DFT results

bare θ-TaN(0001), ending in Ta, ordered monolayer of the amine C10H6F17N (R-NH2 → RNH2*, R = 1H,1H,2H,2H-perfluorodecyl), coverage 3.84 molecules nm⁻², 2 per surface cell; rev-vdW-DF2 (remark: not checked against measurements); substrate work function before coating: 5.29 eV
bare CoSi2(111), ending in a Si-Co-Si trilayer, ordered monolayer of the phosphonic acid C18H39O3P (R-PO(OH)2 → RPO3H* + ½ H2, R = octadecyl), coverage 4.1 molecules nm⁻², 2 per surface cell; rev-vdW-DF2 (remark: not checked against measurements); substrate work function before coating: 5.32 eV
bare Ag(111), ordered monolayer of the carboxylic acid C12H24O2 (R-COOH → RCOO* + ½ H2, R = undecyl), 3.97 molecules per nm², 2 per cell; optB88-vdW on rev-vdW-DF2 geometries (remark: not checked against measurements; noisy by about 0.05 eV); substrate work function before coating: 4.79 eV
Ir(111) (clean surface), ordered monolayer of the carboxylic acid C3H6O2 (R-COOH → RCOO* + ½ H2, R = ethyl), coverage 3.93 molecules nm⁻², 1 per surface cell; rev-vdW-DF2 (remark: not checked against measurements); substrate work function before coating: 5.78 eV
Cu(110) (clean surface), ordered monolayer of the carboxylic acid C13H26O2 (R-COOH → RCOO* + ½ H2, R = dodecyl), coverage 3.72 molecules nm⁻², 1 per surface cell; BEEF-vdW on rev-vdW-DF2 geometries (remark: not checked against measurements); substrate work function before coating: 4.66 eV
Pt(111) (clean surface), ordered monolayer of the phosphonic acid C4H11O3P (R-PO(OH)2 → RPO3H* + ½ H2, R = butyl), coverage 3.75 molecules nm⁻², 1 per surface cell; optB88-vdW on rev-vdW-DF2 geometries (remark: not checked against measurements; noisy by about 0.05 eV); substrate work function before coating: 6.00 eV
Pd(111) (clean surface), ordered monolayer of the thiol C6H6S (R-SH → RS* + ½ H2, R = phenyl), coverage 3.81 molecules nm⁻², 2 per surface cell; optB88-vdW on rev-vdW-DF2 geometries (remark: not checked against measurements; r2SCAN+rVV10's magnetism here may be an artefact; noisy by about 0.05 eV); substrate work function before coating: 5.57 eV
Mo(110) (clean surface), ordered monolayer of the carboxylic acid C7H5F9O2 (R-COOH → RCOO* + ½ H2, R = 1H,1H,2H,2H-perfluorohexyl), coverage 2.86 molecules nm⁻², 1 per surface cell; BEEF-vdW on rev-vdW-DF2 geometries (remark: not checked against measurements); substrate work function before coating: 4.79 eV